Simulation summary

r²SCAN gives a Zn atom (bonded to 3 O; to 4 O without the defect; 3.21 Å from the defect) at interstitial H (charge -1; as a hydroxyl; nearest metals Zn at 2.4 Å, Zn at 2.5 Å, In at 2.9 Å, Zn at 3.0 Å and In at 3.1 Å) in a-In-Zn-O (cation ratio In:Zn = 1:2) (remark: not checked against measurements; a learned potential made the glass; it may ionize in a larger cell; metals trap two of the electrons, and in HSE06 such forms are almost never as stable as charge +1; includes a lasting rearrangement of the glass; without the cell's charged background, about 0.2 eV higher per unit of positive charge; with the core hole its sign may differ) an initial-state Zn 1s binding-energy shift (relative to its element's mean in the defect-free film) of 0.49 eV and an initial-state Zn 1s binding-energy shift (relative to the same atom without the defect) of 0.30 eV.

PBEsol on r²SCAN geometries predicts that P_Nb in a-Ni60Nb40 (mean value over the sites sampled) (remark: not checked against measurements; a learned potential made the glass; only 2 sites gave a value) has a substitution energy (against bulk P and bulk Nb) of -0.63 eV.

r²SCAN ΔSCF on r²SCAN+rVV10 geometries gives a surface Al atom (bonded to 3 N; 2.0 Å below the adsorbate-free surface's top heavy atom) beside intact adsorbed acetylacetone (enol) on AlN(0001) surface with three F atoms per four surface Al atoms (adsorbate coverage of 1.00 per nm²) (remark: its lab check passed, but had no case like this; the slab has an unscreened polarization field; the slab's own field lowers the top's lines by roughly 0.55 eV against the substrate's; a bond of the surface opens) a core-level Al 2p3/2 binding-energy shift (relative to the substrate's own line) of 0.69 eV and an initial-state part of the Al 2p3/2 shift (relative to the substrate's own line) of 0.49 eV.

PBEsol on HSE06 geometries gives a pair made of aluminum-site carbon and aluminum-site germanium (C(Al)–Ge(Al)) in α-Al2O3 (space group R-3c, No. 167) (charge +1, spin 1/2, about C3 symmetry, nucleus: Al with 6 O at 1.88 to 1.96 Å, 2.75 Å from the atom with the most spin) a quadrupole coupling eQVzz/h of ²⁷Al of 1.63 MHz and a net spin on the atom (in its Voronoi cell) of 0.013 electrons.

ωB97X-D3(BJ) gives the exit-channel complex of the protolysis Ni(CH2CHCH2)2(g) + HI(g) → Ni(CH2CHCH2)I(g) + CH3CHCH2(g) (spin-zero state) a H-C distance (bond that the reaction forms) of 1.10 Å and a H-C Mayer bond order (bond that the reaction forms) of 0.95.

PBEsol on r²SCAN geometries predicts that Fe migration by the vacancy mechanism in TaC (space group Fm-3m) (on C's site, paired with a vacancy of C) (remark: not checked against measurements; activation energies built on it missed their lab check) has a migration barrier (in all three dimensions) of 2.36 eV and a top of the highest hop in which the guest moves (above the lowest guest-vacancy pair) of 1.46 eV.

HSE06 predicts that a pair made of silicon-site boron and an oxygen vacancy defect (B(Si)–Vac(O)) in HfSiO4 (space group I4_1/amd, No. 141) (charge 0, spin 1/2, about Cs symmetry, nucleus: Hf with 7 O at 2.10 to 2.26 Å, with the most spin) (remark: hardly checked against measurements for such a metal; the orbital term is left out, and may be large; the isotropic part lacks core polarization) has an isotropic ¹⁷⁷Hf hyperfine coupling a of 173 MHz and an axial ¹⁷⁷Hf hyperfine coupling b (A∥ = a + 2b) of 14.1 MHz.

HSE06 (partly with r²SCAN force constants) + T-matrix and Boltzmann transport gives a substitutional selenium dopant (Se(Si)) in Si (electrically neutral, 1x10^20 defects/cc) (remark: the same calculation in r2SCAN missed its lab check; rough, as its electronic state depends on the k-points; the force constants are rough) a lattice thermal conductivity at 300 K (free paths limited by boundaries to 20 nm) of 12.5 W/(m K), a lattice thermal conductivity at 300 K (free paths limited by boundaries to 100 nm) of 21.8 W/(m K) and a lattice thermal conductivity at 300 K (free paths limited by boundaries to 1000 nm) of 32.6 W/(m K).

DD-PBE0 on HSE06 geometries predicts that oxygen-site chlorine (Cl(O)) in C-type Y2O3 (charge -1, spin 1, about C1 symmetry, nucleus: Y with 5 O at 2.18 to 2.45 Å and 1 Cl at 2.66 Å, with the most spin) has a net spin on the atom (in its Voronoi cell) of 0.271 electrons.

transition-state theory on HSE06-D3(BJ)//r²SCAN+rVV10 with a CCSD(T) cluster correction gives the etch step (*N)SiF3 + HF(g) → *NH + SiF4(g) (HF breaking the last Si-N back bond; once the site has reacted with 2 HF) on (0001) surface of β-Si3N4 terminated by F (6.0 nm⁻²) and NH (6.0 nm⁻²) (simulation box with 1.50 nm² in-plane area) (remark: r2SCAN+rVV10 missed its lab check on barriers) a log10 of the rate of crossing the barrier in s⁻¹ (from the gas at 1 Torr, per free site, 25 °C) of -15.8, a log10 of the rate of crossing the barrier in s⁻¹ (from the gas at 1 Torr, per free site, 250 °C) of -8.1, a log10 of the rate of crossing the barrier in s⁻¹ (from the gas at 1 Torr, per free site, 600 °C) of -3.9, a log10 of the rate constant of crossing the barrier in s⁻¹ (from the adsorbed state, 25 °C) of -10.5 and a log10 of the rate constant of crossing the barrier in s⁻¹ (from the adsorbed state, 250 °C) of -1.2.

r²SCAN gives molybdenum interstitial in amorphous TeO2 (charge state +3, averaged over the lowest-energy site in each cell) (remark: a learned potential made the glass) a Bader charge of Mo of 2.44 e and a net spin moment of 1 μB.

rev-vdW-DF2 with HSE06 band edges gives Ru on Pb's site in galena (PbS) (space group Fm-3m) (with the pure elements as reservoirs) (remark: not checked against measurements) a formation energy with Fermi level in mid gap of 2.58 eV and a most stable charge with Fermi level in mid gap of 1 e.

DD-PBE0 on HSE06 geometries gives a pair made of hafnium-site niobium and hafnium-site strontium (Nb(Hf)–Sr(Hf)) in m-HfO2 (charge -2, spin 1/2, about C1 symmetry, nucleus: O with 3 Hf at 2.06 to 2.31 Å and 1 Nb at 2.32 Å, 2.32 Å from the atom with the most spin) an isotropic ¹⁷O hyperfine coupling a of -0.60 MHz, an axial ¹⁷O hyperfine coupling b (A∥ = a + 2b) of -2.84 MHz and a net spin on the atom (in its Voronoi cell) of 0.027 electrons.

r²SCAN predicts that gold interstitial in amorphous Ru80P20 (initial guess: largest voids, structure relaxed, mean across sites) (remark: not checked against measurements; a learned potential made the glass; other atoms move most in some hops) has a solution energy at the easiest hop's saddle (against bulk Au) of 3.44 eV.

PBEsol + non-self-consistent spin-orbit coupling on rescaled r²SCAN geometries gives a free-standing 0.66 nm thick (101) film of Pt2Si (space group I4/mmm) (6 atomic layers, both faces Pt-terminated and cut 0.82 Å above the next Si layer) a density of states at the Fermi level of 0.255 states/(eV atom).

optB86b-vdW on r²SCAN geometries gives vacancy-assisted niobium migration in Zr (space group P6_3/mmc, No. 194) (on the Zr sublattice, in a pair with one Zr vacancy) (remark: not checked against measurements) a migration barrier (within the (001) plane) of 0.61 eV, a upper bound on the migration barrier (in all three dimensions) of 0.76 eV, a top of the highest hop in which the guest moves (above the lowest guest-vacancy pair) of 0.61 eV and a solute-vacancy binding energy (positive if they attract) of 0.07 eV.

r²SCAN+rVV10//rev-vdW-DF2 predicts that the reaction MoHCp(CO)3* → MoH(cyclo[CCHCHCHCH])(CO)3* + H* on Mo(110) precovered with 1.7 (Cp) per nm² (slab area 1.75 × 10⁻¹⁴ cm² per cell) (remark: the same calculation in rev-vdW-DF2 missed its lab check on clean surfaces' barriers; an adsorbed state may be short-lived; it may split as it lands; the barrier may be too high, as the path starts above the reactants' lowest state) has an activation barrier from the adsorbed reactant of 1.90 eV.

RPBE//rev-vdW-DF2 gives the elementary step *CH3C(O)CHCCH → *CH2C(O)CHCCH + *H over Sc/Si-terminated ScSi(010) (lattice parameters ordered c < a < b) (remark: not checked against measurements) a reaction energy (each species adsorbed separately) of 0.37 eV.

LAK on r²SCAN geometries gives a Zn atom (bonded to 4 O at 1.94 to 2.02 Å) in amorphous In-Ga-Zn oxide (In:Ga:Zn = 3:1:1) (defect-free, quenched sample 5) (remark: such values missed their lab check; a learned potential made the glass) a quadrupole coupling C_Q of ⁶⁷Zn of 24.6 MHz.

r²SCAN+rVV10 predicts that anatase TiO2 with 2 W for Ti and 1 Ti vacancy in 16 formula units (lowest arrangement found, stress-free) (remark: this method missed its lab check; these methods wrongly put other TiO2 phases below rutile) has an energy relative to the rutile phase of 30.2 meV per formula unit.

r²SCAN gives Cl diffusion along the coincidence interface of Rh(111) with β-Si3N4(0001) (matched at 25:3 surface cells, rotated by 30°, Si3N4 strained by 2% and 2%) (remark: this method missed its lab check; an idealized interface) an energy of the substitutional Cl above the most stable state of Cl there of 0.12 eV, an energy of the pair of substitutional Cl and a vacancy on Rh sites above the most stable state of Cl there of 0.00 eV and an energy of the Cl interstitial or interstitialcy above the most stable state of Cl there of 0.88 eV.

r²SCAN predicts that Ti5Si3 (space group P6_3/mcm, No. 193) (Mn5Si3 prototype, [10-10] tensile loading, all other stresses zero) (remark: past the first instability in r2SCAN) has a volume change (at 20% tensile strain) of 11.1 %, a volume change (at 22.5% tensile strain) of 12.3 %, a volume change (at 25% tensile strain) of 13.2 %, a volume change (at 27.5% tensile strain) of 14.0 % and a volume change (at 30% tensile strain) of 14.6 %.

GGA-PBEsol gives Mo diffusion along the coincidence interface of Ru(0001) with Ti-terminated TiN(111) (coincidence-site match of 16:13 surface cells, θ = 13.9°, TiN strain 0.3%, 0.3%) (remark: the same calculation in r2SCAN missed its lab check; an idealized interface) a segregation energy from its most stable site in bulk Ru (negative if bound) of -0.10 eV.

HSE06 predicts that a pair made of a substitutional germanium dopant and a substitutional magnesium dopant (Ge(C)–Mg(C)) in diamond (C) (total magnetization (μB): 1 for q = +1, 0 for q = 0) (remark: it has rearranged away from the named sites; from an extrapolated curve; such barriers missed their lab check, and real ones can be far lower) has a classical capture barrier from the configuration-coordinate curves (hole capture at charge 0) of 0.50 eV.

rev-vdW-DF2 gives the band of the O-H stretch of weakly hydrogen-bonded OH bonded to Si (the higher in wavenumber of 2 such; one mode per cell) at the reacting site after the step O-SiMe3* + BCl3 → O-BCl2* + SiMe3Cl (earlier: SiMe3(NMe2) binds at O-H and loses NMe2 as HNMe2) on α-cristobalite SiO2(101) surface with 4.9 single silanol groups per nm² (computational cell 1.6 nm² in area) (remark: such values missed their lab check in r2SCAN+rVV10; the product may have lower forms) a harmonic wavenumber of 3688 cm-1.

r²SCAN gives an O atom (bonded to 1 In and 2 Ga; 3.65 Å from the defect) at interstitial H (charge -1; as H on metal; nearest metals Ga at 1.5 Å, In at 2.2 Å, Ga at 2.7 Å, Ga at 3.1 Å and Ga at 3.2 Å) in a-In-Ga-O (cation ratio In:Ga = 1:5) (remark: such values missed their lab check; a learned potential made the glass; usually not the lowest form at this charge) a quadrupole coupling C_Q of ¹⁷O of 5.18 MHz and a field-gradient asymmetry η of 0.78.

r²SCAN+rVV10 gives a shorted capacitor of tetragonal (P4mm) KNbO3 (001) between V(001) electrodes (16 cation planes thick, ending in NbO2 below and KO above, bcc V strained to fit the film, abrupt single-domain model, polarized away from the top interface, reached by spontaneous reversal from the opposite polarity, at the interface that the polarization points away from) (remark: not checked against measurements; the electrode is strained by up to 5.8%) a distance from the film's outermost cations to the electrode's first plane of 2.48 Å, a buckling of the electrode's first plane of 0.55 Å, a Bader charge of the nearer half of the electrode of 3.13 e/nm², a mean Bader charge of the film's outermost O of -1.20 e and a greatest height of the film's O beyond its outermost cations of 0.46 Å.

transition-state theory on r²SCAN+rVV10 gives a single Pb adatom on clean NiSi(010) (Pnma setting with b as the shortest axis) (remark: this method missed its lab check on barriers; probably depends on the cell's size; the thin slab distorts; the surface is metastable, as it has a lower form) a rate per path of hopping in the second easiest direction (25 °C) of 5.8 s⁻¹, a rate per path of hopping in the second easiest direction (100 °C) of 1200 s⁻¹, a rate per path of hopping in the second easiest direction (250 °C) of 480000 s⁻¹ and a rate per path of hopping in the second easiest direction (400 °C) of 1.3e+07 s⁻¹.

HSE06 + one-dimensional multiphonon theory predicts that N on O's site in MgO (space group Fm-3m) (net spin 1 μB at charge 0 and 0 μB at charge -1) (remark: the carrier changes its orbital on the way; from an extrapolated curve; other routes probably dominate; such values missed their lab check badly, and real capture can be far faster) has a direct multiphonon capture cross-section at 300 K (hole capture at charge -1) of 3.7e-16 cm², a direct multiphonon capture cross-section at 150 K (hole capture at charge -1) of 4.8e-16 cm², a direct multiphonon capture cross-section at 450 K (hole capture at charge -1) of 4.7e-16 cm², a direct multiphonon capture coefficient at 300 K (hole capture at charge -1) of 2.9e-09 cm³/s and an activation energy of the capture cross-section near 300 K (hole capture at charge -1) of 0.01 eV.

ωB97M-V/SMD//B3LYP-D4 predicts that the second transition state in the aqueous cleavage of the Si-C bond of Si(CH3)(OH)2-CH3 (a cluster model of a low-k organosilicate) by F⁻ (3 further explicit waters, etchant at 1 mol/L, associative path; at this point: Si-C breaks and H transfer) has a Si-C Wiberg bond order (bond to the leaving group) of 0.21, an intrinsic atomic orbital charge on the central Si of 1.82 e and an intrinsic atomic orbital charge on the leaving C of -1.00 e.

r²SCAN predicts that polar Pca2₁ HfO2 containing Gd on 12.5% of cation sites together with compensating O-site vacancies on 3.12% of O sites ((111) thin film, in-plane biaxial strain 0%, one Hf28Gd4O62 quasirandom supercell, homogeneous ferroelectric switching along the polar/spacer layer-exchange path) (remark: not checked against measurements) has a switching barrier of 50.0 meV per formula unit, an energy of the reversed state relative to the start, with the dopants left in place of 44.0 meV per formula unit and a spontaneous polarization (half the charge switched along c) of 41.3 μC/cm².

r²SCAN gives an In atom (with a share of the trapped electrons; neighbours O at 2.14, 2.16, 2.17 and 2.22 Å; nearest metal In at 2.93 Å; 1.98 Å from the defect) at an O vacancy (charge 0; the missing O was bonded to 2 In and 1 Zn; nearest metals In at 2.0 Å, In at 2.1 Å, Zn at 2.6 Å, Zn at 2.8 Å and Zn at 3.4 Å) in amorphous In-Zn oxide (In:Zn = 1:3) (remark: such values missed their lab check, which had only other elements; a learned potential made the glass; it may ionize in a larger cell) a quadrupole coupling C_Q of ¹¹⁵In of 155 MHz and a field-gradient asymmetry η of 0.78.